DFT results

formula  symmetry  case  theory  remark  energy relative to the ferromagnetic start [meV per Co atom]
CoPd2  C2/m  no spin  r2SCAN-L  doubtful: it includes the strain energy of another functional's geometry  627.6
CoAg  R-3m, #166  spin-restricted  RPA@PBEsol  doubtful: it includes the strain energy of another functional's geometry  379.2
Co4Au  I4/m, #87  collinear AFM, moments changing sign from one (001) plane to the next  HSE06 hybrid DFT  doubtful: it includes the strain energy of another functional's geometry  294.1
La2CoPt3Ge4  P-4m2, #115  collinear AFM, moments changing sign from one (001) plane to the next  r2SCAN meta-GGA  doubtful: it includes the strain energy of another functional's geometry  8.42
LaCo2  Fd-3m, #227  collinear AFM, moments changing sign from one (001) plane to the next  r2SCAN meta-GGA  doubtful: it includes the strain energy of another functional's geometry  105.7
Au5Co  Cmmm, #65  spin-restricted  GGA-PBEsol  doubtful  242.9
La2Co2SiGeP2  P2_1/m, #11  spin-restricted  HISS  doubtful: it includes the strain energy of another functional's geometry  429.6
Co3Zn2B2  Cmmm, #65  spin-restricted  optB88-vdW  doubtful: it includes the strain energy of another functional's geometry  -0.03